{"formula": "gas-phase dissociative electron attachment e⁻ + Co(MeCp)(chd) → Co(chd)⁻ + MeCp", "case": "chd: 1,3-cyclohexadiene", "xc": "B2GP-PLYP-D3(BJ)//ωB97X-D3(BJ)", "remark": "not checked against measurements; the double hybrid and the other functionals disagree; a ground state's spin is unsure", "thermochemical reaction threshold ΔE(0 K) [eV]": 5.29}